Computed values

According to r2SCAN+rVV10, La₂BiAs₃ (Imm2, No. 44) has an As 4s electron count per atom (filled states) of 1.6, a centroid of the occupied As 4s PDOS (E_VBM = 0) of -9.70 eV, an As 4p electron count per atom (filled states) of 3.9 and a centroid of the occupied As 4p PDOS (E_VBM = 0) of -1.73 eV.
According to r2SCAN, CeZn (Pm-3m) has a Ce 5d electron count per atom (filled states) of 2.7, a Ce 5d-band center vs. E_F (occupied states) of -1.62 eV, a Ce 4f electron count per atom (filled states) of 1.1, a Ce 4f-band center vs. E_F (occupied states) of -0.42 eV, a Zn 3d electron count per atom (filled states) of 9.9 and a Zn 3d-band center vs. E_F (occupied states) of -7.18 eV.
According to r2SCAN, SrRuRh2Ga4 (R-3m) has a Ru 4d electron count per atom (filled states) of 7.5, a Ru 4d-band center vs. E_F (occupied states) of -2.24 eV, a Rh 4d electron count per atom (filled states) of 8.4, a Rh 4d-band center vs. E_F (occupied states) of -2.41 eV, a Ga 4s electron count per atom (filled states) of 1.1 and a Ga 4s-band center vs. E_F (occupied states) of -6.76 eV.
According to r2SCAN+rVV10, C₁₄H₉CuNO₅ (P2₁, No. 4) has a C 2p electron count per atom (filled states) of 2.6, a centroid of the occupied C 2p PDOS (E_VBM = 0) of -5.32 eV, an O 2p electron count per atom (filled states) of 4.7 and a centroid of the occupied O 2p PDOS (E_VBM = 0) of -3.74 eV.
According to r2SCAN+rVV10, La₂MgAs₂ (P4/mbm, No. 127) has a La 5d electron count per atom (filled states) of 2.2, a La 4f electron count per atom (filled states) of 0.2, a La 4f-band center vs. E_F (occupied states) of -1.92 eV, an As 4s electron count per atom (filled states) of 1.5, an As 4s-band center vs. E_F (occupied states) of -10.58 eV and an As 4p electron count per atom (filled states) of 3.9.
At the r2SCAN+rVV10 level, ZnRu₂(NH₃)₆Br₇ (P2₁/m, No. 11) shows a H 1s electron count per atom (filled states) of 0.5, a centroid of the occupied H 1s PDOS (E_VBM = 0) of -8.20 eV, a Br 4p electron count per atom (filled states) of 5.5 and a centroid of the occupied Br 4p PDOS (E_VBM = 0) of -2.82 eV.
At the r2SCAN level, LaY2SnC (P4/mmm) shows a Sn 5p electron count per atom (filled states) of 3.1, a Sn 5p-band center vs. E_F (occupied states) of -2.20 eV, a C 2p electron count per atom (filled states) of 3.3 and a C 2p-band center vs. E_F (occupied states) of -2.31 eV.
At the r2SCAN level, Sr₃In₂Ge (Cmcm, No. 63) shows an In 5s electron count per atom (filled states) of 1.5, an In 5s-band center vs. E_F (occupied states) of -5.07 eV, an In 5p electron count per atom (filled states) of 2.8, an In 5p-band center vs. E_F (occupied states) of -1.35 eV, a Ge 4s electron count per atom (filled states) of 1.6 and a Ge 4s-band center vs. E_F (occupied states) of -7.82 eV.
At the r2SCAN level, Ba₈SnGe₂ (C2/m, No. 12) shows a Ba 5p electron count per atom (filled states) of 6.0, a Ba 5p-band center vs. E_F (occupied states) of -14.68 eV, a Sn 5s electron count per atom (filled states) of 1.8, a Sn 5s-band center vs. E_F (occupied states) of -6.80 eV, a Sn 5p electron count per atom (filled states) of 4.2 and a Sn 5p-band center vs. E_F (occupied states) of -1.42 eV.
At the r2SCAN level, IrPd₂Al₂ (Cmmm, No. 65) shows an Ir 5d electron count per atom (filled states) of 8.2, an Ir 5d-band center vs. E_F (occupied states) of -3.61 eV, a Pd 4d electron count per atom (filled states) of 9.4, a Pd 4d-band center vs. E_F (occupied states) of -3.28 eV, an Al 3p electron count per atom (filled states) of 2.1 and an Al 3p-band center vs. E_F (occupied states) of -4.69 eV.
According to r2SCAN+rVV10, BaSnAsO (P6₃mc, No. 186) has an As 4s electron count per atom (filled states) of 1.7, an As 4s-band center vs. E_F (occupied states) of -11.04 eV, an As 4p electron count per atom (filled states) of 3.9, an As 4p-band center vs. E_F (occupied states) of -3.15 eV, an O 2p electron count per atom (filled states) of 5.1 and an O 2p-band center vs. E_F (occupied states) of -3.86 eV.
At the r2SCAN+rVV10 level, Ba4PtN (C2/m) shows a Ba 5p electron count per atom (filled states) of 6.0, a Ba 5p-band center vs. E_F (occupied states) of -14.03 eV, a Pt 5d electron count per atom (filled states) of 9.5, a Pt 5d-band center vs. E_F (occupied states) of -3.26 eV, a N 2p electron count per atom (filled states) of 4.7 and a N 2p-band center vs. E_F (occupied states) of -1.90 eV.
At the r2SCAN level, TaNb₂Rh (Ama2, No. 40) shows a Ta 5d electron count per atom (filled states) of 3.9, a Ta 5d-band center vs. E_F (occupied states) of -2.35 eV, a Nb 4d electron count per atom (filled states) of 4.2, a Nb 4d-band center vs. E_F (occupied states) of -2.33 eV, a Rh 4d electron count per atom (filled states) of 8.1 and a Rh 4d-band center vs. E_F (occupied states) of -3.31 eV.
At the r2SCAN+rVV10 level, Bi₃PoCl₇ (P3m1, No. 156) shows a Bi 6s electron count per atom (filled states) of 2.0, a centroid of the occupied Bi 6s PDOS (E_VBM = 0) of -9.57 eV, a Bi 6p electron count per atom (filled states) of 2.0, a Po 6p electron count per atom (filled states) of 4.1, a centroid of the occupied Po 6p PDOS (E_VBM = 0) of -0.97 eV and a Cl 3p electron count per atom (filled states) of 5.4.
At the r2SCAN+rVV10 level, C₂HAgN₄O₂ (P2₁/c, No. 14) shows a N 2p electron count per atom (filled states) of 3.1, a centroid of the occupied N 2p PDOS (E_VBM = 0) of -5.53 eV, a H 1s electron count per atom (filled states) of 0.7 and a centroid of the occupied H 1s PDOS (E_VBM = 0) of -7.12 eV.
According to r2SCAN, Sr₂Pd₂Ge₃ (Cmcm, No. 63) has a Pd 4d electron count per atom (filled states) of 9.4, a Pd 4d-band center vs. E_F (occupied states) of -2.91 eV, a Ge 4s electron count per atom (filled states) of 1.5, a Ge 4s-band center vs. E_F (occupied states) of -8.43 eV, a Ge 4p electron count per atom (filled states) of 3.2 and a Ge 4p-band center vs. E_F (occupied states) of -2.52 eV.
According to r2SCAN, Sc4CoPt3 (I4/mmm) has a Sc 3d electron count per atom (filled states) of 1.9, a Sc 3d-band center vs. E_F (occupied states) of -2.73 eV, a Co 3d electron count per atom (filled states) of 7.8, a Co 3d-band center vs. E_F (occupied states) of -2.18 eV, a Pt 5d electron count per atom (filled states) of 9.0 and a Pt 5d-band center vs. E_F (occupied states) of -3.92 eV.
According to r2SCAN, Co8FeS8 (Fm-3m) has a Co 3d electron count per atom (filled states) of 7.9, a Co 3d-band center vs. E_F (occupied states) of -2.05 eV, a Fe 3d electron count per atom (filled states) of 6.9, a Fe 3d-band center vs. E_F (occupied states) of -1.61 eV, a S 3p electron count per atom (filled states) of 4.4 and a S 3p-band center vs. E_F (occupied states) of -5.53 eV.
According to r2SCAN, MnGaGe (I4/mmm, No. 139) has a Ge 4s electron count per atom (filled states) of 1.4, a Ge 4s-band center vs. E_F (occupied states) of -8.98 eV, a Ge 4p electron count per atom (filled states) of 2.9 and a Ge 4p-band center vs. E_F (occupied states) of -3.77 eV.
At the r2SCAN level, Y₂GaSi₂ (C2/m, No. 12) shows an Y 4d electron count per atom (filled states) of 2.2, an Y 4d-band center vs. E_F (occupied states) of -2.30 eV, a Ga 4s electron count per atom (filled states) of 1.0, a Ga 4s-band center vs. E_F (occupied states) of -7.92 eV, a Ga 4p electron count per atom (filled states) of 2.4 and a Ga 4p-band center vs. E_F (occupied states) of -3.70 eV.
According to r2SCAN, Bi₂₅GaO₃₉ (P1, No. 1) has a Bi 6s electron count per atom (filled states) of 1.7, a centroid of the occupied Bi 6s PDOS (E_VBM = 0) of -8.20 eV, a Bi 6p electron count per atom (filled states) of 1.4, a centroid of the occupied Bi 6p PDOS (E_VBM = 0) of -3.36 eV, a Ga 4s electron count per atom (filled states) of 0.5 and a centroid of the occupied Ga 4s PDOS (E_VBM = 0) of -5.11 eV.
At the r2SCAN level, La2Ti2O7 (Cmc21) shows an O 2p electron count per atom (filled states) of 4.8 and a centroid of the occupied O 2p PDOS (E_VBM = 0) of -1.93 eV.
At the r2SCAN+rVV10 level, Na₂LiZnBr₅ (Cmc2₁, No. 36) shows a Zn 3d electron count per atom (filled states) of 10, a centroid of the occupied Zn 3d PDOS (E_VBM = 0) of -5.75 eV, a Br 4p electron count per atom (filled states) of 5.7 and a centroid of the occupied Br 4p PDOS (E_VBM = 0) of -1.38 eV.
According to r2SCAN+rVV10, Rb₃TlPu₂Te₆ (C2/m, No. 12) has a Rb 4p electron count per atom (filled states) of 6.0, a centroid of the occupied Rb 4p PDOS (E_VBM = 0) of -11.22 eV, a Tl 6s electron count per atom (filled states) of 1.9, a centroid of the occupied Tl 6s PDOS (E_VBM = 0) of -4.12 eV, a Tl 6p electron count per atom (filled states) of 1.2 and a Pu 6d electron count per atom (filled states) of 2.3.